First-principles data

Compound  Symmetry  System  Functional  Remark  E_f [eV per atom]
YAl  Cmcm  -  DFT (PBEsol)  -  -0.42
ordered YGa₀.₂Al₀.₈  P4/mmm  -  OFR2  doubtful: it includes the strain energy of another functional's geometry  -0.48
ordered Hf₀.₃₇₅Ti₀.₆₂₅N  R-3m  -  DFT (r2SCAN)  -  -1.89
Ga₂GeO₅  C2/c  -  OFR2  doubtful: it includes the strain energy of another functional's geometry  -1.81
Rh₃CoRu₃Ti  Pmm2  -  PET-OMat-S (machine-learned potential)  -  -0.11
Ca₃Pd₂Au  Cmmm  -  DFT (r2SCAN)  -  -0.73
ordered Sn₀.₂₅Si₀.₂₅Ge₀.₅  Imm2  -  hybrid DFT (HSE06)  doubtful: it includes the strain energy of another functional's geometry  0.08
RuWNiCuAl₄  Fmm2  -  hybrid DFT (HSE06)  doubtful: it includes the strain energy of another functional's geometry  -0.43
ZrTiSnS₆  R3  -  HSE06+D3(BJ)  doubtful: it includes the strain energy of another functional's geometry  -1.25
MgCd₄SeTe₄  Cm  -  r2SCAN+rVV10  doubtful: it includes the strain energy of another functional's geometry  -0.65
Li₂IrCl₆  R-3  atomically thin sheet, 1L  hybrid DFT (HSE06)  doubtful: it includes the strain energy of another functional's geometry  -1.18
Co3RhCu4Al8  Imm2  -  TM  doubtful: it includes the strain energy of another functional's geometry  -0.46
TiSnPtS6  Cm  -  hybrid DFT (HSE06)  doubtful: it includes the strain energy of another functional's geometry  -0.75
MgSc₅Ni₄  P4/mmm  -  hybrid DFT (HSE06)  doubtful: it includes the strain energy of another functional's geometry  -0.42
Ra2Sn  Fm-3m  -  LDA+SOC  doubtful: it includes the strain energy of another functional's geometry  -0.43
Co₃Ir₃Cu₂Al₆  Pm  -  MACE-MPA-0 (machine-learned potential)  -  -0.16